Formula; Space group; System; Theory; Remark; Result
Rb; I4/mmm; (001) surface, 10.7 Å film; DFT (r2SCAN); -; specific surface energy 0.10 J/m2
rhombohedral Hf4Zr2TiN7; R3m; point defect C_N (site 4 of 7), doped with 14.3% carbon; DFT (r2SCAN); doubtful; length of lattice vector c 54.67 Å